DFT results

Within GGA-PBEsol, randomly placed Re atoms on Cu sites in CuAl2 in I4/mcm (11.9 per 100 lattice sites, or 36% of the Cu sites) (remark: not fully relaxed) is found to have a shortest distance from Re to the nearest Re of 2.42 Å, a shortest distance from Re to the nearest Cu of 2.47 Å, a shortest distance from Re to the nearest Al of 2.48 Å, a shortest distance from Cu to the nearest Cu of 2.33 Å, a shortest distance from Cu to the nearest Al of 2.44 Å and a shortest distance from Al to the nearest Al of 2.67 Å.